Computed values

[r²SCAN] HfO2 in Pca21, interstitial Ti (remark: the spin is unsure; a lower state may be missing): N_unpaired (q = +4) = 0.0, N_unpaired (q = +3) = 1, N_unpaired (q = +2) = 2, N_unpaired (q = +1) = 1, N_unpaired (q = 0) = 0.0, N_unpaired (q = -2) = 0.0